Calculated properties

the gas-phase dissociative ionization e⁻ + GeH2Me2 → GeHMe2⁺ + H + 2 e⁻ was studied in ωB97M-V//ωB97X-D3(BJ) (remark: not checked against measurements), where its thermochemical onset at 0 K equals 10.28 eV.

Within scalar-relativistic MP2, an isolated pair of neutral Rh and W atoms (lowest electronic state found, spin-unrestricted) (remark: less sure, as one determinant describes the pair poorly; unlike r2SCAN's) is found to have an excess of α over β electrons at an interatomic distance of 2 Å of 1.

CoCp(CO)2 adsorbed on Si(100)-(2×1), with one Cl on each dimer atom (molecular adsorption, coverage 0.85 nm⁻²) was studied in ωB97M-V//r2SCAN+rVV10 (remark: not checked against measurements), where its electronic adsorption energy ΔE_ads, exothermic negative equals -0.47 eV.

Within DD-PBE0 on HSE06 geometries, Al on Hf's site in monoclinic HfO2 (P21/c) (charge +1, spin 1, about C1 symmetry, nucleus: Hf with 7 O at 2.01 to 2.29 Å, 4.08 Å from the atom with the most spin) (remark: a lower, rearranged state exists) is found to have a Voronoi spin population of the atom of -0.013 electrons.